Computed values

crystal & symmetry & system & method & volume per atom [Å^3/atom] \\
\hline
CaSnTeO$_{6}$ & No. 149 & +2% uniaxial strain along [1-100] & MACE-MPA-0 (machine-learned potential) & 14.1 \\